| formula | system | functional | remark | quadrupole coupling C_Q of ¹⁷O [MHz] |
|---|---|---|---|---|
| low-density non-crystalline InGaZnO₄ (mass density 5.53 g/cm³) | O atom (bonded to 2 Ga and 1 Zn; 2.95 Å from the defect) at an O vacancy holding two H (charge 0; as two H on metals; the missing O was bonded to 1 Ga and 2 Zn; nearest metals Zn at 1.7 Å, Ga at 2.2 Å, Zn at 2.6 Å, Zn at 3.3 Å and Ga at 3.7 Å) | HSE06 on r²SCAN geometries | such values missed their lab check; a learned potential made the glass; includes a lasting rearrangement of the glass | 5.72 |